| Formula | Symmetry | Case | Functional | Remark | Result |
|---|---|---|---|---|---|
| Li2BeSiS4 | I-4 | - | HSE | - | highest principal lattice thermal conductivity at room temperature from the Peierls–Boltzmann equation with the HSE06 hybrid functional 16.81 W/mK |
| Dy3MgIn | Cmcm | (151) surface | r²SCAN | - | vacuum work function 3.62 eV |
| ZnAlSbTe | R3m | - | Boltzmann equation in r²SCAN+rVV10 | - | ratio of coherence conductivity κc to total lattice thermal conductivity κL at room temperature (BTE with the r2SCAN functional) 0.31 %; lattice thermal conductivity anisotropy ratio κ_max/κ_min at room temperature (BTE, r2SCAN) 1.12; lattice thermal conductivity along the least conductive direction at room temperature (BTE, r2SCAN) 15.06 W/mK; mean relative spectral width of the phonon modes at room temperature from Boltzmann transport theory at the r²SCAN level 0.65 %; direction-averaged lattice thermal conductivity κL at room temperature from dispersion-corrected r2SCAN 16.25 W/mK |
| cubic GaPtGe | F-43m | - | r²SCAN | - | magnetization M 0.00 μB/atom |
| rhombohedral ordered AlTe₀.₅Se₀.₅ | R3m | gap: G0W0, wavelength: 589, thickness: 500 | r²SCAN with spin-orbit coupling, by independent particles and with the shift to G0W0's gap, where absorption reaches 1 per μm | by direct transitions alone, 0.69 eV above the indirect gap | threshold energy hν for an absorption coefficient of 1 per μm including the spin-orbit interaction 2.80 eV |
| HoGaO3 | Pnma | - | r²SCAN+rVV10 | - | E_f -3.12 eV/atom |
| monoclinic Al₈Mo₃ | C2/m | - | r²SCAN | - | bulk elastic modulus 153 GPa |
| orthorhombic Y₄SrBaO₈ | Pmc2₁ | - | r²SCAN | - | crystallographic density Dx 5.56 g/cm^3; energy relative to the most stable decomposition products 4 meV/atom; cohesion energy 6.68 eV/atom |
| triclinic AuTb₃O₆ | P-1 | - | r²SCANh, of the electrons alone, at long wavelengths | - | n_max − n_min 0.285; real part of the refractive index 2.107 |
| Hg2CdZnS4 | I-42m | - | r²SCAN | - | lattice thermal conductivity κa at room temperature from r2SCAN BTE calculations 1.43 W/mK; b-axis κl at room temperature obtained by solving the BTE with the r²SCAN functional 1.43 W/mK; κL,c(300 K) from DFT (r2SCAN) + phonon BTE 0.75 W/mK; phonon MFP at 50% of cumulative κL at room temperature from the Boltzmann transport equation with r2SCAN 8.5 nm; direction-averaged phonon thermal conductivity of the isotopically pure crystal at room temperature from the Boltzmann transport equation with r2SCAN 1.22 W/mK; fractional four-phonon contribution to the inverse lifetime of heat-carrying phonons at room temperature from Boltzmann transport theory at the r2SCAN level 38.6 % |
| tetragonal Ti₄HfN₄ | I4/m | - | r²SCAN | - | bulk elastic modulus 247 GPa |
| Be2SnGeAs4 | I-4 | - | derived from AMSET without the carriers' screening of phonons (r²SCAN's bands fitted to HSE06's, with spin-orbit coupling), and from the phonons' Boltzmann equation (r²SCAN) | - | peak p-type ZT at 600 K with the lattice thermal conductivity scaled from 300 K 0.143 |